Simulation summary

gallium nitride (GaN), nearest-neighbor V_Ga–Fe_Ga pair, charge state -3, total spin 5/2, approximate point group C1; r2SCAN on HSE06 geometries; net spin on all the Fe atoms 3.93 electrons; net spin on all the Ga atoms 0.13 electrons; net spin on all the N atoms 0.94 electrons